Relaxed structures from a DFT study of these cases, among others:
- a bilayer of MoSiGeN4 (N-Si-N-Mo-N-Ge-N from the bottom) in AbBcBbA BaAcAaB stacking; sites lettered from the bottom, anions in capitals
- a bilayer of MoSiGeN4 (N-Si-N-Mo-N-Ge-N from the bottom) in AbBcBbA CbBaBbC stacking; sites lettered from the bottom, anions in capitals
- a bilayer of MoSiGeN4 (N-Si-N-Mo-N-Ge-N from the bottom) midway between AbBcBbA BaAcAaB and AbBcBbA CbBaBbC stacking; sites lettered from the bottom, anions in capitals
- a bilayer of MoSiGeN4 (N-Si-N-Mo-N-Ge-N from the bottom) in AbBcBbA AcCbCcA stacking; sites lettered from the bottom, anions in capitals
- a bilayer of MoSiGeN4 (N-Si-N-Mo-N-Ge-N from the bottom) sliding from AbBcBbA BaAcAaB to AbBcBbA CbBaBbC stacking; sites lettered from the bottom, anions in capitals
- a bilayer of MoSiGeN4 (N-Si-N-Mo-N-Ge-N from the bottom) with its upper layer shifted 1/6 of the cell's long diagonal from AbBcBbA AcCbCcA stacking; sites lettered from the bottom, anions in capitals
- a bilayer of MoSiGeN4 (N-Si-N-Mo-N-Ge-N from the bottom) with its upper layer shifted 5/12 of the cell's long diagonal from AbBcBbA AcCbCcA stacking; sites lettered from the bottom, anions in capitals
- a bilayer of MoSiGeN4 (N-Si-N-Mo-N-Ge-N from the bottom) with its upper layer shifted 7/12 of the cell's long diagonal from AbBcBbA AcCbCcA stacking; sites lettered from the bottom, anions in capitals

They can include metastable forms, forms that only their symmetry keeps from distorting, and reference structures, such as a clean host or a free molecule. Many lattices were held, and may come from another functional.

A free-standing sheet (2 Ge, 2 Mo, 8 N and 2 Si atoms), relaxed in r2SCAN+rVV10:
14
Lattice="2.548 -1.4711 0 2.548 1.4711 0 0 0 32" pbc="T T F"
N 0 0 7.118
Si 1.699 0 7.594
N 1.699 0 9.331
Mo 3.397 0 10.564
N 1.699 0 11.791
Ge 1.699 0 13.642
N 0 0 14.27
N 0 0 17.731
Si 3.397 0 18.205
N 3.397 0 19.942
Mo 1.699 0 21.174
N 3.397 0 22.402
Ge 3.397 0 24.253
N 0 0 24.882

A free-standing sheet (2 Ge, 2 Mo, 8 N and 2 Si atoms), relaxed in r2SCAN+rVV10 with the layers' lateral shift held:
14
Lattice="2.548 -1.4711 0 2.548 1.4711 0 0 0 32" pbc="T T F"
N 0.016 0 7.276
Si 1.715 0 7.751
N 1.708 0 9.489
Mo 3.404 0 10.72
N 1.702 0 11.948
Ge 1.674 0 13.799
N 5.07 0 14.425
N 0.868 0 17.576
Si 4.263 0 18.049
N 4.248 0 19.786
Mo 2.546 0 21.017
N 4.242 0 22.245
Ge 4.232 0 24.096
N 0.834 0 24.724

A free-standing sheet (2 Ge, 2 Mo, 8 N and 2 Si atoms), relaxed in r2SCAN+rVV10:
14
Lattice="2.548 -1.4711 0 2.548 1.4711 0 0 0 32" pbc="T T F"
N 0 0 7.433
Si 1.699 0 7.909
N 1.699 0 9.646
Mo 3.397 0 10.878
N 1.699 0 12.106
Ge 1.699 0 13.957
N 0 0 14.58
N 1.699 0 17.419
Si 0 0 17.89
N 0 0 19.627
Mo 3.397 0 20.859
N 0 0 22.087
Ge 0 0 23.939
N 1.699 0 24.567

A free-standing sheet (2 Ge, 2 Mo, 8 N and 2 Si atoms), relaxed in r2SCAN+rVV10 with the layers' lateral shift held:
14
Lattice="2.548 -1.4711 0 2.548 1.4711 0 0 0 32" pbc="T T F"
N 5.085 0 7.407
Si 1.688 0 7.882
N 1.693 0 9.619
Mo 3.393 0 10.851
N 1.697 0 12.079
Ge 1.715 0 13.929
N 0.017 0 14.553
N 2.109 0 17.446
Si 0.411 0 17.918
N 0.424 0 19.655
Mo 3.823 0 20.887
N 0.428 0 22.114
Ge 0.437 0 23.965
N 2.136 0 24.593

A free-standing sheet (2 Ge, 2 Mo, 8 N and 2 Si atoms), relaxed in r2SCAN+rVV10 with the layers' lateral shift held:
14
Lattice="2.548 -1.4711 0 2.548 1.4711 0 0 0 32" pbc="T T F"
N 5.09 0 7.339
Si 1.692 0 7.814
N 1.695 0 9.552
Mo 3.395 0 10.784
N 1.697 0 12.011
Ge 1.709 0 13.862
N 0.01 0 14.488
N 2.54 0 17.512
Si 0.841 0 17.985
N 0.849 0 19.722
Mo 4.248 0 20.954
N 0.851 0 22.182
Ge 0.856 0 24.033
N 2.555 0 24.661

A free-standing sheet (2 Ge, 2 Mo, 8 N and 2 Si atoms), relaxed in r2SCAN+rVV10 with the layers' lateral shift held:
14
Lattice="2.548 -1.4711 0 2.548 1.4711 0 0 0 32" pbc="T T F"
N 5.095 0 7.329
Si 1.698 0 7.805
N 1.698 0 9.542
Mo 3.397 0 10.774
N 1.698 0 12.001
Ge 1.7 0 13.852
N 0.001 0 14.479
N 2.972 0 17.521
Si 1.273 0 17.995
N 1.274 0 19.732
Mo 4.672 0 20.964
N 1.274 0 22.191
Ge 1.275 0 24.042
N 2.973 0 24.67

A free-standing sheet (2 Ge, 2 Mo, 8 N and 2 Si atoms), relaxed in r2SCAN+rVV10:
14
Lattice="2.548 -1.4711 0 2.548 1.4711 0 0 0 32" pbc="T T F"
N 0 0 7.332
Si 1.699 0 7.808
N 1.699 0 9.545
Mo 3.397 0 10.777
N 1.699 0 12.005
Ge 1.699 0 13.855
N 0 0 14.483
N 3.397 0 17.517
Si 1.699 0 17.992
N 1.699 0 19.729
Mo 0 0 20.96
N 1.699 0 22.188
Ge 1.699 0 24.039
N 3.397 0 24.667

A free-standing sheet (2 Ge, 2 Mo, 8 N and 2 Si atoms), relaxed in r2SCAN+rVV10 with the layers' lateral shift held:
14
Lattice="2.548 -1.4711 0 2.548 1.4711 0 0 0 32" pbc="T T F"
N 5.088 0 7.241
Si 1.691 0 7.717
N 1.695 0 9.454
Mo 3.395 0 10.686
N 1.698 0 11.914
Ge 1.71 0 13.764
N 0.012 0 14.391
N 4.236 0 17.609
Si 2.539 0 18.083
N 2.547 0 19.82
Mo 0.85 0 21.051
N 2.55 0 22.279
Ge 2.557 0 24.13
N 4.255 0 24.758

A free-standing sheet (1 Ge, 1 Mo, 4 N and 1 Si atoms), relaxed in r2SCAN+rVV10:
7
Lattice="2.548 -1.4711 0 2.548 1.4711 0 0 0 32" pbc="T T F"
N 0 0 12.424
Si 1.699 0 12.899
N 1.699 0 14.637
Mo 3.397 0 15.869
N 1.699 0 17.096
Ge 1.699 0 18.948
N 0 0 19.576

A free-standing sheet (2 Ge, 2 Mo, 8 N and 2 Si atoms), relaxed in rev-vdW-DF2:
14
Lattice="2.5592 -1.4775 0 2.5592 1.4775 0 0 0 32" pbc="T T F"
N 0 0 7.084
Si 1.706 0 7.566
N 1.706 0 9.314
Mo 3.412 0 10.545
N 1.706 0 11.771
Ge 1.706 0 13.636
N 0 0 14.279
N 0 0 17.722
Si 3.412 0 18.203
N 3.412 0 19.95
Mo 1.706 0 21.181
N 3.412 0 22.408
Ge 3.412 0 24.273
N 0 0 24.915

A free-standing sheet (2 Ge, 2 Mo, 8 N and 2 Si atoms), relaxed in rev-vdW-DF2 with the layers' lateral shift held:
14
Lattice="2.5592 -1.4775 0 2.5592 1.4775 0 0 0 32" pbc="T T F"
N 0.014 0 7.214
Si 1.72 0 7.695
N 1.714 0 9.444
Mo 3.418 0 10.674
N 1.709 0 11.901
Ge 1.685 0 13.766
N 5.096 0 14.408
N 0.87 0 17.593
Si 4.28 0 18.073
N 4.267 0 19.821
Mo 2.557 0 21.051
N 4.261 0 22.278
Ge 4.251 0 24.143
N 0.839 0 24.786

A free-standing sheet (2 Ge, 2 Mo, 8 N and 2 Si atoms), relaxed in rev-vdW-DF2:
14
Lattice="2.5592 -1.4775 0 2.5592 1.4775 0 0 0 32" pbc="T T F"
N 0 0 7.388
Si 1.706 0 7.87
N 1.706 0 9.618
Mo 3.412 0 10.849
N 1.706 0 12.076
Ge 1.706 0 13.94
N 0 0 14.579
N 1.706 0 17.421
Si 0 0 17.899
N 0 0 19.646
Mo 3.412 0 20.877
N 0 0 22.104
Ge 0 0 23.969
N 1.706 0 24.611

A free-standing sheet (2 Ge, 2 Mo, 8 N and 2 Si atoms), relaxed in rev-vdW-DF2 with the layers' lateral shift held:
14
Lattice="2.5592 -1.4775 0 2.5592 1.4775 0 0 0 32" pbc="T T F"
N 5.108 0 7.349
Si 1.696 0 7.83
N 1.7 0 9.578
Mo 3.408 0 10.809
N 1.704 0 12.036
Ge 1.723 0 13.9
N 0.017 0 14.541
N 2.12 0 17.46
Si 0.414 0 17.938
N 0.426 0 19.686
Mo 3.84 0 20.917
N 0.43 0 22.144
Ge 0.437 0 24.008
N 2.143 0 24.651

A free-standing sheet (2 Ge, 2 Mo, 8 N and 2 Si atoms), relaxed in rev-vdW-DF2 with the layers' lateral shift held:
14
Lattice="2.5592 -1.4775 0 2.5592 1.4775 0 0 0 32" pbc="T T F"
N 5.112 0 7.287
Si 1.699 0 7.769
N 1.702 0 9.517
Mo 3.409 0 10.748
N 1.704 0 11.974
Ge 1.717 0 13.839
N 0.011 0 14.481
N 2.551 0 17.519
Si 0.845 0 18
N 0.853 0 19.747
Mo 4.266 0 20.978
N 0.855 0 22.205
Ge 0.86 0 24.07
N 2.566 0 24.712

A free-standing sheet (2 Ge, 2 Mo, 8 N and 2 Si atoms), relaxed in rev-vdW-DF2 with the layers' lateral shift held:
14
Lattice="2.5592 -1.4775 0 2.5592 1.4775 0 0 0 32" pbc="T T F"
N 5.117 0 7.267
Si 1.705 0 7.748
N 1.705 0 9.496
Mo 3.412 0 10.727
N 1.706 0 11.954
Ge 1.708 0 13.818
N 0.001 0 14.462
N 2.985 0 17.539
Si 1.278 0 18.02
N 1.28 0 19.768
Mo 4.692 0 20.999
N 1.28 0 22.225
Ge 1.28 0 24.09
N 2.986 0 24.733

A free-standing sheet (2 Ge, 2 Mo, 8 N and 2 Si atoms), relaxed in rev-vdW-DF2:
14
Lattice="2.5592 -1.4775 0 2.5592 1.4775 0 0 0 32" pbc="T T F"
N 0 0 7.274
Si 1.706 0 7.755
N 1.706 0 9.503
Mo 3.412 0 10.734
N 1.706 0 11.961
Ge 1.706 0 13.825
N 0 0 14.469
N 3.412 0 17.531
Si 1.706 0 18.013
N 1.706 0 19.761
Mo 0 0 20.992
N 1.706 0 22.218
Ge 1.706 0 24.083
N 3.412 0 24.726

A free-standing sheet (2 Ge, 2 Mo, 8 N and 2 Si atoms), relaxed in rev-vdW-DF2 with the layers' lateral shift held:
14
Lattice="2.5592 -1.4775 0 2.5592 1.4775 0 0 0 32" pbc="T T F"
N 5.111 0 7.181
Si 1.699 0 7.663
N 1.702 0 9.411
Mo 3.41 0 10.641
N 1.705 0 11.868
Ge 1.716 0 13.733
N 0.011 0 14.376
N 4.256 0 17.625
Si 2.551 0 18.106
N 2.558 0 19.854
Mo 0.854 0 21.084
N 2.561 0 22.311
Ge 2.567 0 24.176
N 4.273 0 24.818

A free-standing sheet (1 Ge, 1 Mo, 4 N and 1 Si atoms), relaxed in rev-vdW-DF2:
7
Lattice="2.5592 -1.4775 0 2.5592 1.4775 0 0 0 32" pbc="T T F"
N 0 0 12.403
Si 1.706 0 12.884
N 1.706 0 14.632
Mo 3.412 0 15.863
N 1.706 0 17.09
Ge 1.706 0 18.954
N 0 0 19.597

A free-standing sheet (2 Ge, 2 Mo, 8 N and 2 Si atoms), relaxed in optB86b-vdW:
14
Lattice="2.5577 -1.4767 0 2.5577 1.4767 0 0 0 32" pbc="T T F"
N 0 0 7.091
Si 1.705 0 7.576
N 1.705 0 9.324
Mo 3.41 0 10.555
N 1.705 0 11.782
Ge 1.705 0 13.645
N 0 0 14.291
N 0 0 17.71
Si 3.41 0 18.194
N 3.41 0 19.942
Mo 1.705 0 21.173
N 3.41 0 22.4
Ge 3.41 0 24.264
N 0 0 24.908

A free-standing sheet (2 Ge, 2 Mo, 8 N and 2 Si atoms), relaxed in optB86b-vdW with the layers' lateral shift held:
14
Lattice="2.5577 -1.4767 0 2.5577 1.4767 0 0 0 32" pbc="T T F"
N 0.014 0 7.217
Si 1.719 0 7.702
N 1.713 0 9.45
Mo 3.416 0 10.681
N 1.708 0 11.908
Ge 1.683 0 13.772
N 5.092 0 14.416
N 0.87 0 17.585
Si 4.279 0 18.068
N 4.264 0 19.816
Mo 2.556 0 21.047
N 4.259 0 22.274
Ge 4.248 0 24.138
N 0.838 0 24.782

A free-standing sheet (2 Ge, 2 Mo, 8 N and 2 Si atoms), relaxed in optB86b-vdW:
14
Lattice="2.5577 -1.4767 0 2.5577 1.4767 0 0 0 32" pbc="T T F"
N 0 0 7.39
Si 1.705 0 7.874
N 1.705 0 9.623
Mo 3.41 0 10.854
N 1.705 0 12.081
Ge 1.705 0 13.944
N 0 0 14.585
N 1.705 0 17.415
Si 0 0 17.895
N 0 0 19.644
Mo 3.41 0 20.875
N 0 0 22.102
Ge 0 0 23.965
N 1.705 0 24.61

A free-standing sheet (2 Ge, 2 Mo, 8 N and 2 Si atoms), relaxed in optB86b-vdW with the layers' lateral shift held:
14
Lattice="2.5577 -1.4767 0 2.5577 1.4767 0 0 0 32" pbc="T T F"
N 5.104 0 7.35
Si 1.694 0 7.835
N 1.699 0 9.583
Mo 3.406 0 10.814
N 1.703 0 12.041
Ge 1.722 0 13.904
N 0.017 0 14.547
N 2.118 0 17.453
Si 0.414 0 17.935
N 0.425 0 19.683
Mo 3.838 0 20.914
N 0.429 0 22.141
Ge 0.437 0 24.005
N 2.142 0 24.649

A free-standing sheet (2 Ge, 2 Mo, 8 N and 2 Si atoms), relaxed in optB86b-vdW with the layers' lateral shift held:
14
Lattice="2.5577 -1.4767 0 2.5577 1.4767 0 0 0 32" pbc="T T F"
N 5.109 0 7.291
Si 1.698 0 7.775
N 1.701 0 9.523
Mo 3.407 0 10.754
N 1.703 0 11.981
Ge 1.716 0 13.845
N 0.011 0 14.489
N 2.55 0 17.512
Si 0.845 0 17.995
N 0.852 0 19.743
Mo 4.264 0 20.974
N 0.855 0 22.201
Ge 0.859 0 24.065
N 2.564 0 24.709

A free-standing sheet (2 Ge, 2 Mo, 8 N and 2 Si atoms), relaxed in optB86b-vdW with the layers' lateral shift held:
14
Lattice="2.5577 -1.4767 0 2.5577 1.4767 0 0 0 32" pbc="T T F"
N 5.115 0 7.272
Si 1.704 0 7.756
N 1.705 0 9.504
Mo 3.41 0 10.736
N 1.705 0 11.963
Ge 1.707 0 13.826
N 0.001 0 14.471
N 2.983 0 17.529
Si 1.278 0 18.014
N 1.279 0 19.762
Mo 4.689 0 20.993
N 1.279 0 22.22
Ge 1.279 0 24.084
N 2.985 0 24.728

A free-standing sheet (2 Ge, 2 Mo, 8 N and 2 Si atoms), relaxed in optB86b-vdW:
14
Lattice="2.5577 -1.4767 0 2.5577 1.4767 0 0 0 32" pbc="T T F"
N 0 0 7.278
Si 1.705 0 7.762
N 1.705 0 9.511
Mo 3.41 0 10.742
N 1.705 0 11.969
Ge 1.705 0 13.832
N 0 0 14.478
N 3.41 0 17.523
Si 1.705 0 18.008
N 1.705 0 19.756
Mo 0 0 20.987
N 1.705 0 22.214
Ge 1.705 0 24.077
N 3.41 0 24.722

A free-standing sheet (2 Ge, 2 Mo, 8 N and 2 Si atoms), relaxed in optB86b-vdW with the layers' lateral shift held:
14
Lattice="2.5577 -1.4767 0 2.5577 1.4767 0 0 0 32" pbc="T T F"
N 5.108 0 7.187
Si 1.697 0 7.671
N 1.701 0 9.419
Mo 3.407 0 10.651
N 1.704 0 11.877
Ge 1.716 0 13.741
N 0.012 0 14.386
N 4.253 0 17.615
Si 2.549 0 18.099
N 2.557 0 19.847
Mo 0.853 0 21.078
N 2.56 0 22.305
Ge 2.566 0 24.169
N 4.271 0 24.813

A free-standing sheet (1 Ge, 1 Mo, 4 N and 1 Si atoms), relaxed in optB86b-vdW:
7
Lattice="2.5577 -1.4767 0 2.5577 1.4767 0 0 0 32" pbc="T T F"
N 0 0 12.401
Si 1.705 0 12.885
N 1.705 0 14.633
Mo 3.41 0 15.864
N 1.705 0 17.091
Ge 1.705 0 18.955
N 0 0 19.599

A free-standing sheet (2 Ge, 2 Mo, 8 N and 2 Si atoms), relaxed in LDA:
14
Lattice="2.5351 -1.4637 0 2.5351 1.4637 0 0 0 32" pbc="T T F"
N 0 0 7.109
Si 1.69 0 7.583
N 1.69 0 9.319
Mo 3.38 0 10.535
N 1.69 0 11.747
Ge 1.69 0 13.593
N 0 0 14.219
N 0 0 17.782
Si 3.38 0 18.256
N 3.38 0 19.991
Mo 1.69 0 21.207
N 3.38 0 22.42
Ge 3.38 0 24.265
N 0 0 24.891

A free-standing sheet (2 Ge, 2 Mo, 8 N and 2 Si atoms), relaxed in LDA with the layers' lateral shift held:
14
Lattice="2.5351 -1.4637 0 2.5351 1.4637 0 0 0 32" pbc="T T F"
N 0.011 0 7.279
Si 1.701 0 7.754
N 1.696 0 9.489
Mo 3.384 0 10.705
N 1.692 0 11.917
Ge 1.674 0 13.763
N 5.053 0 14.388
N 0.858 0 17.612
Si 4.237 0 18.086
N 4.226 0 19.821
Mo 2.534 0 21.037
N 4.222 0 22.25
Ge 4.214 0 24.095
N 0.834 0 24.721

A free-standing sheet (2 Ge, 2 Mo, 8 N and 2 Si atoms), relaxed in LDA:
14
Lattice="2.5351 -1.4637 0 2.5351 1.4637 0 0 0 32" pbc="T T F"
N 0 0 7.506
Si 1.69 0 7.98
N 1.69 0 9.716
Mo 3.38 0 10.931
N 1.69 0 12.144
Ge 1.69 0 13.989
N 0 0 14.612
N 1.69 0 17.389
Si 0 0 17.859
N 0 0 19.595
Mo 3.38 0 20.81
N 0 0 22.023
Ge 0 0 23.868
N 1.69 0 24.494

A free-standing sheet (2 Ge, 2 Mo, 8 N and 2 Si atoms), relaxed in LDA with the layers' lateral shift held:
14
Lattice="2.5351 -1.4637 0 2.5351 1.4637 0 0 0 32" pbc="T T F"
N 5.059 0 7.455
Si 1.679 0 7.93
N 1.684 0 9.665
Mo 3.376 0 10.881
N 1.688 0 12.094
Ge 1.708 0 13.939
N 0.018 0 14.563
N 2.099 0 17.438
Si 0.409 0 17.91
N 0.422 0 19.645
Mo 3.804 0 20.861
N 0.426 0 22.073
Ge 0.434 0 23.919
N 2.124 0 24.545

A free-standing sheet (2 Ge, 2 Mo, 8 N and 2 Si atoms), relaxed in LDA with the layers' lateral shift held:
14
Lattice="2.5351 -1.4637 0 2.5351 1.4637 0 0 0 32" pbc="T T F"
N 5.063 0 7.373
Si 1.683 0 7.847
N 1.686 0 9.583
Mo 3.377 0 10.798
N 1.688 0 12.011
Ge 1.702 0 13.856
N 0.011 0 14.482
N 2.527 0 17.519
Si 0.837 0 17.992
N 0.845 0 19.727
Mo 4.226 0 20.943
N 0.847 0 22.156
Ge 0.852 0 24.001
N 2.542 0 24.627

A free-standing sheet (2 Ge, 2 Mo, 8 N and 2 Si atoms), relaxed in LDA with the layers' lateral shift held:
14
Lattice="2.5351 -1.4637 0 2.5351 1.4637 0 0 0 32" pbc="T T F"
N 5.069 0 7.335
Si 1.689 0 7.81
N 1.689 0 9.545
Mo 3.379 0 10.761
N 1.69 0 11.974
Ge 1.693 0 13.819
N 0.002 0 14.445
N 2.956 0 17.555
Si 1.266 0 18.03
N 1.268 0 19.765
Mo 4.648 0 20.981
N 1.268 0 22.193
Ge 1.269 0 24.039
N 2.959 0 24.665

A free-standing sheet (2 Ge, 2 Mo, 8 N and 2 Si atoms), relaxed in LDA:
14
Lattice="2.5351 -1.4637 0 2.5351 1.4637 0 0 0 32" pbc="T T F"
N 0 0 7.338
Si 1.69 0 7.813
N 1.69 0 9.549
Mo 3.38 0 10.764
N 1.69 0 11.977
Ge 1.69 0 13.822
N 0 0 14.449
N 3.38 0 17.552
Si 1.69 0 18.026
N 1.69 0 19.761
Mo 0 0 20.977
N 1.69 0 22.19
Ge 1.69 0 24.036
N 3.38 0 24.661

A free-standing sheet (2 Ge, 2 Mo, 8 N and 2 Si atoms), relaxed in LDA with the layers' lateral shift held:
14
Lattice="2.5351 -1.4637 0 2.5351 1.4637 0 0 0 32" pbc="T T F"
N 5.066 0 7.233
Si 1.685 0 7.707
N 1.688 0 9.443
Mo 3.379 0 10.658
N 1.689 0 11.871
Ge 1.697 0 13.716
N 0.007 0 14.343
N 4.219 0 17.658
Si 2.53 0 18.132
N 2.535 0 19.867
Mo 0.845 0 21.083
N 2.536 0 22.296
Ge 2.54 0 24.141
N 4.23 0 24.767

A free-standing sheet (1 Ge, 1 Mo, 4 N and 1 Si atoms), relaxed in LDA:
7
Lattice="2.5351 -1.4637 0 2.5351 1.4637 0 0 0 32" pbc="T T F"
N 0 0 12.445
Si 1.69 0 12.92
N 1.69 0 14.655
Mo 3.38 0 15.871
N 1.69 0 17.084
Ge 1.69 0 18.929
N 0 0 19.555

A free-standing sheet (2 Ge, 2 Mo, 8 N and 2 Si atoms), relaxed in r2SCAN+rVV10 with the layers' lateral shift held:
14
Lattice="2.548 -1.4711 0 2.548 1.4711 0 0 0 32" pbc="T T F"
N 2.542 1.46 7.321
Si 1.693 -0.011 7.796
N 1.695 -0.006 9.533
Mo 3.395 -0.004 10.765
N 1.697 -0.002 11.993
Ge 1.708 0.017 13.843
N 2.557 -1.453 14.469
N 2.541 0.354 17.531
Si 0.843 0.356 18.004
N 0.849 0.367 19.741
Mo 4.248 0.369 20.972
N 0.851 0.371 22.2
Ge 0.855 0.378 24.051
N 2.554 0.379 24.679
